First-principles data

Crystal  Symmetry  Theory  Remark  Energy difference ΔE with respect to the P213 phase [meV atom⁻¹]
B2 nickel monosilicide  Pm-3m  DFT (PBEsol)  doubtful: it includes the strain energy of another functional's geometry  122.2
cobalt monosilicide  F-43m  WC  doubtful: it includes the strain energy of another functional's geometry  1063
RuGe  P63/mmc  DFT (PBE)  -  509.8
iron monosilicide  F-43m  revPBE  doubtful: it includes the strain energy of another functional's geometry  1215
ruthenium monosilicide  Fm-3m  MACE-MPA-0 (machine-learned potential)  -  657.4
manganese silicide  P6_3/mmc  DFT (PBEsol)  doubtful: it includes the strain energy of another functional's geometry  872.9
silicon dioxide  P6_222  DFT (PBE)  -  7.51
OsSi  Pm-3m  PET-OMAD-S (machine-learned potential)  -  -9.07
cobalt monogermanide  Pm-3m  r2SCAN+rVV10  doubtful: it includes the strain energy of another functional's geometry  134.1
PtAl  R-3m  MEAM (force field)  -  32.01
nickel monoaluminide  R-3m  DFT (PBEsol)  doubtful: it includes the strain energy of another functional's geometry  230.5
B2 ruthenium monoaluminide  Pm-3m  DFT (PBE)  doubtful: it includes the strain energy of another functional's geometry  -168.0